DFT results

AsCl2Br [P1] was studied in PET-OMat-S+D3(BJ) (machine-learned potential), where its formation energy per atom equals -0.9 eV per atom.
Ta3B2 [P4/mbm] was studied in DFT-HSE06 (remark: doubtful: it includes the strain energy of another functional's geometry), where its formation energy per atom equals -0.8 eV per atom.
YScSb [P4/nmm] was studied in SCAN, where its formation energy per atom equals -1.0 eV per atom.
Within DFT-r2SCAN, Cd3ZnSe4 [I-42m] is found to have a formation energy per atom of -0.8 eV per atom.
Within DFT-PBEsol, Tl2PdF3Br [Amm2] is found to have a formation energy per atom of -1.3 eV per atom.
Within DFT-r2SCAN, DyCuP2 [I-4m2] is found to have a formation energy per atom of -1.0 eV per atom.
AgRhPdZn [F-43m] was studied in RPA@r2SCAN, where its formation energy per atom equals -0.1 eV per atom.
Within DFT-HSE06, AuTi2As3 [P-4m2] is found to have a formation energy per atom of -0.6 eV per atom.
AgGeTaO5 [C2/c] was studied in r2SCAN+D3(BJ)-ATM (remark: doubtful: it includes the strain energy of another functional's geometry), where its formation energy per atom equals -2.1 eV per atom.
BaZnO2 [R-3m] was studied in SevenNet-l3i5 (machine-learned potential), where its formation energy per atom equals -1.9 eV per atom.
InGe [Fd-3m] was studied in DFT-PBEsol, where its formation energy per atom equals 0.2 eV per atom.
Ca6SiGeO2 [Imm2] was studied in DFT (LDA), where its formation energy per atom equals -1.8 eV per atom.